Relaxed structures from a DFT study of Fe on Si's site at the Si core of the Lomer edge dislocation in SiC (F-43m)

They can include metastable forms and reference structures, such as a clean host or a free molecule. Learned potentials proposed many of the starting structures, and made any amorphous part.

The defect in the dipole's cell (C280FeSi279, charge +1, net moment 3 μB), relaxed in r2SCAN:
560
Lattice="15.3561 -15.482 -1.5404 15.3562 15.482 1.5401 0 0 12.3218" pbc="T T T"
Si 15.304 -13.825 0.001
C 13.913 -12.653 0
C 16.966 -12.729 0
Si 15.747 -9.401 0
Si 18.835 -9.45 0.001
Si 12.736 -9.319 0.001
Si 9.728 -9.207 0.001
C 20.436 -8.361 -0.002
C 14.277 -8.266 0
C 17.318 -8.315 -0.004
C 8.187 -8.192 0.001
C 11.269 -8.205 0.001
Si 6.647 -5.162 0.001
Si 9.726 -5.16 0.001
Si 12.735 -5.071 0
Si 15.734 -4.991 0
Si 18.822 -4.951 0
Si 21.965 -4.881 0
Si 25.117 -4.882 0
C 8.185 -4.172 0
C 5.174 -4.059 0.002
C 11.195 -4.055 0
C 14.165 -3.907 0
C 17.216 -3.863 0
C 20.339 -3.794 0
C 26.743 -3.794 0
C 23.541 -3.696 0
Si 7.04 -1.031 -0.032
Si 9.347 -1.025 -0.006
Si 4.126 -0.707 0
Si 12.206 -0.675 -0.001
Si 1.098 -0.597 0.002
Si 15.256 -0.584 0
Si 18.358 -0.517 0
Si 28.719 -0.521 0.001
Si 21.55 -0.365 0
Si 25.531 -0.367 0
C 15.062 -14.909 1.541
Si 14.069 -11.565 1.541
Si 17.119 -11.634 1.541
C 18.759 -10.565 1.54
C 15.663 -10.492 1.54
C 12.675 -10.373 1.541
Si 8.187 -7.182 1.541
Si 11.271 -7.185 1.541
Si 14.287 -7.197 1.54
Si 17.327 -7.197 1.539
Si 20.436 -7.206 1.54
Si 23.543 -7.208 1.541
C 6.64 -6.173 1.541
C 9.732 -6.171 1.541
C 12.777 -6.117 1.54
C 15.79 -6.087 1.539
C 18.868 -6.08 1.539
C 21.988 -6.04 1.54
Si 8.187 -3.162 1.531
Si 5.244 -3.013 1.536
Si 11.125 -3.011 1.538
Si 14.044 -2.823 1.54
Si 17.099 -2.761 1.54
Si 20.256 -2.668 1.54
Si 26.824 -2.67 1.541
Si 23.54 -2.539 1.54
C 6.762 -2.025 1.532
C 9.601 -2.036 1.534
C 3.913 -1.768 1.546
C 12.447 -1.757 1.539
C 15.467 -1.672 1.54
C 18.561 -1.614 1.54
C 28.52 -1.615 1.541
C 21.771 -1.482 1.54
C 25.311 -1.483 1.541
Si 10.157 1.434 1.54
Si 6.251 1.468 1.542
Si 3.034 1.588 1.542
Si 13.336 1.598 1.54
Si 16.422 1.661 1.54
Si 19.44 1.757 1.54
Si 27.643 1.756 1.54
Si 22.254 2.085 1.54
Si 24.831 2.084 1.54
C 8.187 2.412 1.536
C 4.779 2.652 1.545
C 11.602 2.658 1.54
C 14.767 2.758 1.541
C 17.818 2.83 1.541
C 20.701 3.049 1.54
C 26.385 3.048 1.54
C 23.543 3.322 1.54
Si 6.629 5.944 1.54
Si 9.762 5.952 1.544
Si 12.908 6.041 1.542
Si 15.986 6.085 1.541
Si 18.995 6.163 1.541
Si 22.003 6.275 1.541
C 8.19 7.108 1.54
C 11.303 7.132 1.543
C 14.42 7.178 1.542
C 17.456 7.219 1.541
C 20.462 7.277 1.541
Si 18.991 10.406 1.542
Si 12.905 10.53 1.541
Si 15.991 10.487 1.542
C 14.509 11.617 1.541
C 17.559 11.569 1.542
Si 15.308 -13.823 3.081
C 13.913 -12.653 3.081
C 16.967 -12.727 3.081
Si 15.745 -9.398 3.081
Si 18.827 -9.442 3.081
Si 12.734 -9.318 3.081
Si 9.727 -9.207 3.081
C 20.432 -8.357 3.081
C 14.275 -8.265 3.081
C 17.313 -8.309 3.081
C 8.187 -8.192 3.082
C 11.268 -8.204 3.082
Si 6.649 -5.157 3.079
Si 9.724 -5.153 3.078
Si 12.734 -5.07 3.08
Si 15.734 -4.992 3.081
Si 18.822 -4.952 3.081
Si 21.965 -4.881 3.081
Si 25.118 -4.881 3.081
C 8.181 -4.16 3.076
C 5.179 -4.05 3.079
C 11.195 -4.052 3.079
C 14.166 -3.908 3.08
C 17.217 -3.864 3.081
C 20.339 -3.794 3.081
C 26.744 -3.794 3.081
C 23.541 -3.696 3.081
Si 7.044 -1.028 3.08
Si 9.343 -1.033 3.081
Si 4.169 -0.679 3.08
Si 12.207 -0.678 3.081
Si 1.115 -0.588 3.081
Si 15.256 -0.584 3.081
Si 18.358 -0.517 3.081
Si 28.725 -0.519 3.081
Si 21.55 -0.365 3.081
Si 25.533 -0.366 3.081
C 5.896 0.381 3.073
C 10.484 0.379 3.081
C 2.795 0.512 3.081
C 13.582 0.515 3.081
C 16.668 0.575 3.081
C 19.762 0.672 3.081
C 27.323 0.671 3.081
C 22.724 1.068 3.081
C 24.36 1.067 3.081
Si 8.19 3.583 3.082
Si 4.907 3.766 3.087
Si 11.473 3.763 3.081
Si 14.612 3.851 3.081
Si 17.66 3.918 3.081
Si 20.609 4.1 3.081
Si 26.476 4.1 3.081
Si 23.543 4.287 3.081
C 6.596 4.781 3.08
C 9.78 4.782 3.081
C 12.973 4.922 3.081
C 16.069 4.994 3.081
C 19.055 5.109 3.081
C 22.014 5.271 3.081
C 25.073 5.271 3.081
Si 11.296 8.279 3.082
Si 14.405 8.288 3.082
Si 17.443 8.285 3.082
Si 20.459 8.295 3.081
C 9.741 9.444 3.081
C 12.862 9.406 3.082
C 15.941 9.398 3.082
C 18.953 9.365 3.082
Si 17.674 12.65 3.084
Si 14.623 12.717 3.082
C 16.255 13.805 3.083
C 15.062 -14.909 4.621
Si 14.07 -11.565 4.621
Si 17.119 -11.634 4.621
C 18.759 -10.565 4.621
C 15.663 -10.492 4.621
C 12.675 -10.374 4.621
Si 8.187 -7.18 4.621
Si 11.269 -7.181 4.621
Si 14.286 -7.196 4.621
Si 17.327 -7.197 4.622
Si 20.436 -7.206 4.621
Si 23.544 -7.208 4.621
C 6.641 -6.168 4.621
C 9.729 -6.165 4.621
C 12.776 -6.115 4.621
C 15.789 -6.086 4.622
C 18.868 -6.08 4.622
C 21.988 -6.04 4.621
Si 8.187 -3.164 4.621
Si 5.25 -3.011 4.621
Si 11.127 -3.013 4.621
Si 14.045 -2.823 4.621
Si 17.099 -2.761 4.621
Si 20.257 -2.668 4.621
Si 26.826 -2.669 4.621
Si 23.54 -2.539 4.621
C 6.769 -2.036 4.621
C 9.605 -2.042 4.621
C 3.927 -1.756 4.621
C 12.449 -1.758 4.621
C 15.468 -1.672 4.621
C 18.561 -1.614 4.621
C 28.524 -1.614 4.621
C 21.771 -1.482 4.621
C 25.313 -1.482 4.621
Si 10.152 1.436 4.621
Si 6.243 1.453 4.621
Si 3.043 1.596 4.621
Si 13.334 1.598 4.621
Si 16.421 1.661 4.621
Si 19.44 1.757 4.621
Si 27.645 1.757 4.621
Si 22.254 2.085 4.621
Si 24.831 2.084 4.621
C 8.182 2.411 4.621
C 4.78 2.655 4.621
C 11.599 2.657 4.621
C 14.766 2.758 4.621
C 17.817 2.83 4.621
C 20.701 3.048 4.621
C 26.385 3.048 4.621
C 23.543 3.322 4.621
Si 6.623 5.948 4.621
Si 9.754 5.945 4.621
Si 12.905 6.039 4.621
Si 15.985 6.085 4.621
Si 18.995 6.163 4.621
Si 22.003 6.275 4.621
C 8.187 7.108 4.621
C 11.299 7.127 4.621
C 14.418 7.177 4.621
C 17.456 7.219 4.622
C 20.462 7.277 4.622
Si 18.995 10.411 4.62
Si 12.906 10.531 4.622
Si 15.994 10.489 4.622
C 14.512 11.619 4.622
C 17.562 11.573 4.623
Si 15.304 -13.825 6.161
C 13.913 -12.653 6.161
C 16.966 -12.729 6.161
Si 15.747 -9.4 6.162
Si 18.835 -9.45 6.161
Si 12.735 -9.318 6.161
Si 9.728 -9.207 6.161
C 20.436 -8.361 6.164
C 14.277 -8.266 6.161
C 17.318 -8.315 6.165
C 8.187 -8.192 6.16
C 11.268 -8.204 6.16
Si 6.649 -5.157 6.163
Si 9.724 -5.153 6.164
Si 12.734 -5.07 6.162
Si 15.734 -4.991 6.162
Si 18.822 -4.951 6.162
Si 21.966 -4.881 6.161
Si 25.118 -4.882 6.161
C 8.181 -4.161 6.166
C 5.179 -4.051 6.162
C 11.195 -4.052 6.163
C 14.166 -3.907 6.162
C 17.217 -3.863 6.161
C 20.34 -3.794 6.161
C 26.744 -3.794 6.161
C 23.542 -3.695 6.161
Si 7.044 -1.028 6.162
Si 9.343 -1.033 6.161
Si 4.169 -0.679 6.162
Si 12.207 -0.678 6.161
Si 1.115 -0.588 6.161
Si 15.256 -0.584 6.161
Si 18.358 -0.517 6.161
Si 28.725 -0.519 6.161
Si 21.55 -0.365 6.161
Si 25.533 -0.366 6.161
C 5.896 0.381 6.168
C 10.484 0.379 6.161
C 2.795 0.512 6.161
C 13.581 0.515 6.161
C 16.668 0.575 6.161
C 19.762 0.672 6.161
C 27.323 0.671 6.161
C 22.724 1.068 6.161
C 24.361 1.067 6.161
Si 8.19 3.583 6.161
Si 4.907 3.766 6.155
Si 11.473 3.763 6.161
Si 14.612 3.851 6.161
Si 17.66 3.918 6.161
Si 20.61 4.1 6.161
Si 26.476 4.1 6.161
Si 23.543 4.287 6.161
C 6.596 4.781 6.162
C 9.78 4.782 6.161
C 12.973 4.922 6.161
C 16.069 4.993 6.161
C 19.055 5.109 6.161
C 22.014 5.27 6.161
C 25.073 5.27 6.161
Si 11.297 8.279 6.16
Si 14.405 8.288 6.161
Si 17.445 8.287 6.161
Si 20.46 8.297 6.161
C 9.741 9.444 6.161
C 12.863 9.406 6.16
C 15.942 9.398 6.161
C 18.956 9.368 6.161
Si 14.628 12.719 6.161
Si 17.684 12.657 6.161
C 16.263 13.809 6.161
C 15.052 -14.912 7.701
Si 14.07 -11.566 7.701
Si 17.119 -11.642 7.702
C 18.771 -10.584 7.713
C 15.667 -10.494 7.702
C 12.676 -10.374 7.701
Si 8.187 -7.182 7.701
Si 11.271 -7.185 7.701
Si 14.287 -7.197 7.702
Si 17.328 -7.197 7.702
Si 20.437 -7.206 7.702
Si 23.545 -7.208 7.701
C 6.64 -6.173 7.7
C 9.732 -6.171 7.701
C 12.777 -6.117 7.702
C 15.79 -6.086 7.702
C 18.869 -6.08 7.702
C 21.989 -6.04 7.702
Si 8.187 -3.162 7.711
Si 5.244 -3.014 7.706
Si 11.125 -3.011 7.704
Si 14.044 -2.822 7.702
Si 17.099 -2.76 7.701
Si 20.257 -2.668 7.701
Si 26.824 -2.67 7.701
Si 23.54 -2.539 7.701
C 6.762 -2.025 7.71
C 9.601 -2.036 7.708
C 3.913 -1.768 7.696
C 12.447 -1.756 7.702
C 15.467 -1.671 7.702
C 18.561 -1.613 7.701
C 28.52 -1.616 7.701
C 21.771 -1.482 7.701
C 25.311 -1.483 7.701
Si 10.157 1.435 7.702
Si 6.251 1.468 7.7
Si 3.034 1.588 7.7
Si 13.336 1.598 7.702
Si 16.422 1.661 7.701
Si 19.44 1.757 7.701
Si 27.643 1.756 7.701
Si 22.254 2.085 7.701
Si 24.831 2.084 7.701
C 8.187 2.411 7.706
C 4.779 2.652 7.697
C 11.602 2.658 7.702
C 14.767 2.758 7.701
C 17.818 2.83 7.701
C 20.701 3.048 7.701
C 26.385 3.048 7.701
C 23.543 3.322 7.701
Si 6.629 5.944 7.702
Si 9.762 5.952 7.698
Si 12.908 6.041 7.7
Si 15.987 6.085 7.701
Si 18.996 6.163 7.701
Si 22.003 6.275 7.701
C 8.19 7.107 7.702
C 11.303 7.132 7.699
C 14.42 7.178 7.7
C 17.457 7.219 7.7
C 20.462 7.277 7.7
Si 18.995 10.411 7.702
Si 12.906 10.531 7.7
Si 15.994 10.489 7.7
C 14.512 11.618 7.7
C 17.562 11.572 7.699
Si 15.296 -13.83 9.242
C 13.91 -12.653 9.242
C 16.957 -12.734 9.242
Si 15.748 -9.4 9.241
Si 18.836 -9.448 9.242
Si 12.736 -9.319 9.241
Si 9.728 -9.207 9.241
C 20.437 -8.361 9.242
C 14.278 -8.267 9.241
C 17.319 -8.314 9.241
C 8.187 -8.192 9.241
C 11.27 -8.205 9.241
Si 6.647 -5.162 9.241
Si 9.726 -5.16 9.241
Si 12.735 -5.071 9.242
Si 15.734 -4.991 9.242
Si 18.822 -4.951 9.242
Si 21.966 -4.881 9.241
Si 25.118 -4.882 9.241
C 8.185 -4.172 9.241
C 5.174 -4.059 9.24
C 11.195 -4.055 9.242
C 14.165 -3.907 9.242
C 17.217 -3.863 9.242
C 20.34 -3.794 9.242
C 26.743 -3.794 9.241
C 23.541 -3.696 9.241
Si 9.347 -1.025 9.248
Si 4.126 -0.707 9.242
Si 12.206 -0.675 9.243
Si 1.098 -0.597 9.24
Si 15.256 -0.584 9.242
Si 18.358 -0.517 9.242
Si 28.719 -0.521 9.241
Si 21.55 -0.365 9.242
Si 25.531 -0.367 9.241
C 5.816 0.349 9.236
C 10.484 0.387 9.247
C 2.769 0.5 9.238
C 13.583 0.517 9.242
C 16.669 0.575 9.242
C 19.763 0.672 9.242
C 27.319 0.671 9.241
C 22.724 1.068 9.242
C 24.36 1.068 9.242
Si 8.23 3.585 9.248
Si 4.936 3.749 9.223
Si 11.485 3.767 9.242
Si 14.617 3.851 9.242
Si 17.662 3.918 9.242
Si 20.61 4.1 9.241
Si 26.476 4.1 9.241
Si 23.543 4.287 9.241
C 6.612 4.769 9.248
C 9.799 4.797 9.234
C 12.981 4.926 9.24
C 16.072 4.995 9.241
C 19.057 5.11 9.241
C 22.014 5.271 9.241
C 25.073 5.271 9.241
Si 11.297 8.279 9.241
Si 14.406 8.288 9.241
Si 17.444 8.285 9.241
Si 20.459 8.295 9.241
C 9.742 9.444 9.242
C 12.863 9.406 9.241
C 15.942 9.398 9.24
C 18.954 9.365 9.24
Si 17.674 12.649 9.239
Si 14.623 12.717 9.24
C 16.255 13.805 9.239
Si 7.04 -1.031 9.274
C 15.052 -14.911 10.783
Si 14.07 -11.566 10.782
Si 17.119 -11.642 10.781
C 18.771 -10.584 10.77
C 15.667 -10.494 10.781
C 12.677 -10.374 10.782
Si 8.187 -7.182 10.782
Si 11.272 -7.185 10.782
Si 14.288 -7.197 10.782
Si 17.328 -7.197 10.781
Si 20.437 -7.206 10.781
Si 23.545 -7.208 10.782
C 6.64 -6.173 10.782
C 9.733 -6.172 10.782
C 12.777 -6.117 10.782
C 15.79 -6.087 10.781
C 18.869 -6.08 10.781
C 21.989 -6.04 10.782
Si 8.188 -3.178 10.782
Si 5.237 -3.028 10.782
Si 11.125 -3.014 10.782
Si 14.044 -2.823 10.782
Si 17.099 -2.76 10.782
Si 20.256 -2.668 10.782
Si 26.823 -2.67 10.782
Si 23.54 -2.539 10.782
C 6.76 -2.059 10.782
C 9.598 -2.042 10.782
C 3.908 -1.776 10.782
C 12.446 -1.757 10.782
C 15.467 -1.671 10.782
C 18.561 -1.613 10.782
C 28.518 -1.616 10.782
C 21.771 -1.482 10.782
C 25.31 -1.483 10.782
Fe 6.343 1.439 10.782
Si 10.165 1.469 10.782
Si 3.007 1.559 10.782
Si 13.342 1.603 10.782
Si 16.425 1.662 10.782
Si 19.441 1.758 10.782
Si 27.641 1.755 10.782
Si 22.254 2.085 10.782
Si 24.83 2.084 10.782
C 8.336 2.442 10.782
C 4.739 2.586 10.782
C 11.628 2.663 10.782
C 14.775 2.759 10.782
C 17.82 2.83 10.782
C 20.702 3.049 10.782
C 26.384 3.049 10.782
C 23.543 3.322 10.782
Si 6.63 5.944 10.782
Si 9.765 5.951 10.782
Si 12.91 6.041 10.782
Si 15.987 6.085 10.782
Si 18.995 6.163 10.782
Si 22.003 6.275 10.782
C 8.191 7.107 10.782
C 11.305 7.131 10.782
C 14.421 7.178 10.782
C 17.457 7.219 10.781
C 20.462 7.277 10.781
Si 18.991 10.406 10.78
Si 12.905 10.53 10.782
Si 15.992 10.487 10.781
C 14.51 11.617 10.781
C 17.559 11.569 10.78
C 5.816 0.35 12.328
C 10.485 0.387 12.317
C 2.769 0.5 12.326
C 13.583 0.517 12.321
C 16.669 0.575 12.322
C 19.763 0.672 12.322
C 27.319 0.671 12.322
C 22.724 1.068 12.322
C 24.36 1.068 12.322
Si 8.23 3.585 12.316
Si 4.936 3.749 12.34
Si 11.485 3.767 12.322
Si 14.617 3.852 12.322
Si 17.662 3.918 12.322
Si 20.61 4.1 12.322
Si 26.477 4.1 12.322
Si 23.543 4.287 12.322
C 6.612 4.77 12.316
C 9.799 4.797 12.33
C 12.981 4.926 12.323
C 16.072 4.995 12.322
C 19.056 5.11 12.322
C 22.014 5.271 12.322
C 25.074 5.271 12.322
Si 11.297 8.279 12.323
Si 14.405 8.287 12.322
Si 17.443 8.285 12.322
Si 20.458 8.295 12.322
C 9.742 9.444 12.322
C 12.863 9.406 12.323
C 15.941 9.398 12.322
C 18.953 9.365 12.322
Si 17.669 12.644 12.322
Si 14.621 12.715 12.322
C 16.252 13.802 12.322
